An atomically thin sheet of HfZrS4 was studied in GGA-PBE, where its lattice parameter along the a axis equals 3.666 Å, its unit-cell edge length b equals 6.350 Å, its ⟨dNN⟩ equals 2.559 Å, its vertical height h between the lowest and highest atoms equals 2.898 Å and its mean separation ⟨d⟩ between sulfur and its 3 closest neighbors equals 2.564 Å.
Ta2Nb3N5 [P-6m2] was studied in GGA-PBEsol, where its near-Fermi-level density of states (DOS, window half-width ≈ 0.4 eV) equals 0.102 states/eV per atom.
Within GGA-PBE, the (100) surface of orthorhombic MnP [Pnma] (10.4 Å film) is found to have a work function φ of 4.84 eV.
Within PBEsol+D3(BJ), the (11-20) face of Ca2SeTe [R-3m] (film 8.7 angstroms in thickness) (remark: doubtful: it includes the strain energy of another functional's geometry) is found to have an E_surf of 0.97 J m⁻².
Within GGA-PBE, a neutral germanium-on-silicon antisite in GeSiCSn [R3m] (-2% biaxial strain in the (0001) plane of the ordered structure, 28-atom supercell) is found to have an average displacement of first-nearest-neighbor atoms away from the defect site of 0.057 Å and a largest atomic shift in the host crystal of 0.065 Å.
The (11-20) face of nickeline (nickel arsenide) [P63/mmc] (film 5.4 angstroms in thickness) was studied in r²SCAN, where its work function φ equals 4.93 eV.
A (100)-oriented slab of Ga2O3 (gallia) (around 12 angstroms thick, outermost gallium swapped out for indium) was studied in HSE06@PBE, where its valence band maximum below the vacuum level equals 7.77 eV.
Sc2InGaN4 [Pmm2] was studied in GGA-PBEsol, where its volume equals 11.2 Å^3/atom.